Simulation summary

Within ωB97M-V/SMD//B3LYP-D4, the second transition state in the aqueous cleavage of the Si-O bond of Si(OH)2-O in the ring Si(OH)2O(Si(OH)2O)3 (a cluster model of SiO2) by HF2⁻ (3 further explicit waters, etchant at 1 mol/L, associative path; at this point: H transfer) is found to have a Wiberg bond index of the Si–O bond to the leaving group of 0.67, a q_IAO(central Si) of 1.92 e and an IAO charge on the leaving O of -1.02 e.

Within PBEsol ΔSCF on r²SCAN geometries, C substituting for S in tungstenite (WS2) in P63/mmc (2H polytype, at the measured lattice, charge -2, atom: W with 1 C at 2.03 Å and 5 S at 2.41 to 2.43 Å, 2.0 Å from the defect) (remark: such values missed their lab check, which had only other elements) is found to have a W 4f core-level shift relative to the perfect crystal of -1.13 eV.

One Ne atom in amorphous AlN (at one cell's bottleneck, in a ring of 4 Al and 4 N atoms, centred 1.85 Å from the nearest atom of the undisturbed glass, closest contact Ne to Al 1.99 Å) was studied in r²SCAN on r²SCAN+rVV10 geometries (remark: not checked against measurements; a learned potential made the glass; bonds of the glass change), where its overall permeation barrier along the optimal minimum-energy path (MEP) through the glass, referenced to the isolated gas species equals 4.15 eV.

Within RPBE//r²SCAN+rVV10, the etch step (*O)3Si(OH) + H2O(g) + NH3(g) → (*O)2Si(OH)2 + *OH + NH3(g) (H2O breaking the Si-O back bond, with NH3 as the proton's relay) on α-cristobalite SiO2(101) at a single-silanol coverage of 4.9 groups/nm² (1.63 nm² cell) (remark: r2SCAN+rVV10 missed its lab check on barriers) is found to have a forward barrier from the adsorbed state of 1.48 eV, a ΔE‡ measured from the separated reactants of 0.90 eV and an activation energy of the reverse reaction starting from the adsorbed products of 0.23 eV.

The ligand transfer F* + BCl3 → Cl* + BFCl2, which hands Cl to a top Ga atom (originally bonded to 3 F and 2 O; already with 1 Cl in place of as many F) on fluorinated β-Ga2O3(010) with 11.6 F/nm² (1.37 nm² cell) was studied in rev-vdW-DF2//r²SCAN+rVV10 (remark: not checked against measurements; the ligand ends on another atom; the surface is metastable, as it has a lower form), where its reaction energy from the separated reactants to the separated products equals -0.88 eV.

Within HSE06 on r²SCAN geometries, an O vacancy (charge +1; the missing O was bonded to 3 Ga; nearest metals Ga at 1.6 Å, Ga at 2.7 Å, Ga at 2.8 Å, Ga at 3.1 Å and Ga at 3.4 Å) in a-GaZnO (Ga:Zn = 5:1) (remark: not checked against measurements; a learned potential made the glass; this form is never the stable one in HSE06) is found to have a standard deviation σ of the entire In, Ga and H hyperfine pattern in ESR of 162.5 mT, an rms width of the whole ESR spectrum from In, Ga and H hyperfine coupling with the dominant nucleus omitted of 4.0 mT and a spin delocalization (participation ratio, fraction of the ~170-atom cell) of 0.017.

Within ωB97M-V//r²SCAN+rVV10, the reaction O-H* + AlMe2(OiPr) → O-AlMe2* + iPrOH (AlMe2(OiPr) = isopropoxodimethylaluminium) on non-crystalline HfO2 with 6.7 surface OH groups per square nanometer (1.19 nm² cell) (remark: r2SCAN+rVV10 missed its lab check on barriers; includes a rearrangement of the surface; one patch of a glass that a learned potential made) is found to have an activation energy E_a referenced to the adsorbed state of 0.73 eV.

Within RPBE//rev-vdW-DF2, breakdown of Ti(NH2)(HI)I3 already adsorbed on N/Ti-terminated TiN(100) into Ti(NH2)I3* and HI* (remark: a pose with a barely broken bond is lower; the path may rise further; only an estimate, as no saddle converged; the top lies below the separated reactants or products) is found to have an activation barrier relative to the adsorbed reactant of -0.01 eV.

Within r2SCAN meta-GGA, a Ga atom (bonded to 4 O; 3.08 Å from the defect) at an O vacancy holding one H (charge +1; as H on metal; the missing O was bonded to 1 In and 2 Zn; nearest metals Zn at 1.8 Å, In at 2.2 Å, Zn at 2.9 Å, Ga at 3.1 Å and Ga at 3.2 Å) in amorphous InGaZnO4 of low density (5.24 g/cm³) (remark: such values missed their lab check; a learned potential made the glass) is found to have a NQCC C_Q for Ga-71 of 13.2 MHz and an electric-field-gradient (EFG) asymmetry η of 0.85.

Within scalar-relativistic MP2, an isolated pair of neutral Mg and Ir atoms (lowest electronic state found, relative to the separate atoms) (remark: not checked against measurements) is found to have an interaction energy ΔE_int at 0.8 Å of 272.5 eV.

adsorbed AlH(CH3)I on the Al-terminated γ-TiAl(110) surface was studied in detailed balance with unit sticking on optB88-vdW//rev-vdW-DF2 (remark: the same calculation in rev-vdW-DF2 missed its lab check on binding energies; some starts fell apart, so it may be short-lived), where its log10 of the desorption rate constant in s⁻¹ at 200 °C equals -1.5, its log10 of the desorption rate constant in s⁻¹ at 300 °C equals 1.8 and its log10 of the desorption rate constant in s⁻¹ at 400 °C equals 4.1.

Within HSE06 hybrid DFT, O on P's site in zinc-blende InP in F-43m (in its lowest form at each charge) is found to have a defect level E(+1/0) − E_v, hydrostatic strain with ΔV/V₀ = -1.5% of 1.136 eV, a defect level E(+1/0) − E_v, hydrostatic strain with ΔV/V₀ = +1.5% of 1.130 eV, a Fermi level above E_V at which the stable charge state changes between +1 and 0, with -2% biaxial strain in the (001) plane of 1.059 eV, a Fermi level above E_V at which the stable charge state changes between +1 and 0, with +2% biaxial strain in the (001) plane of 1.000 eV, a defect level E(+1/0) − E_v, uniaxially stressed along [110] to -1% strain of 1.082 eV and a defect level E(+1/0) − E_v, uniaxially stressed along [110] to +1% strain of 1.099 eV.